Relaxed structures from a DFT study of the gas-phase protolysis Zn(C2H5)(OH) + H2O → Zn(OH)2 + C2H6

They can include metastable forms and fragments. Learned potentials proposed many of the starting structures.

A free molecule (2 C, 6 H, 1 O and 1 Zn atoms, singlet), relaxed in ωB97X-D3(BJ):
10
pbc="F F F"
Zn -0.961 0.997 -0.419
C 0.622 0.312 0.459
H 1.502 0.792 -0.003
H 0.606 0.667 1.504
C 0.774 -1.217 0.423
H 1.691 -1.547 0.94
H -0.073 -1.727 0.912
H 0.829 -1.602 -0.608
O -2.461 1.648 -1.126
H -2.529 1.676 -2.084

The reactants' complex (2 C, 8 H, 2 O and 1 Zn atoms, singlet), relaxed in ωB97X-D3(BJ):
13
pbc="F F F"
Zn -0.494 0.846 -0.508
C 1.19 -0.076 -0.829
H 1.227 -0.413 -1.879
H 2.012 0.655 -0.725
C 1.422 -1.263 0.118
H 2.393 -1.757 -0.063
H 1.408 -0.95 1.176
H 0.643 -2.036 0.004
O -2.043 1.815 -0.5
H -2.224 2.457 -1.19
O -1.472 0.327 1.52
H -2.172 0.919 1.176
H -1.891 -0.523 1.698
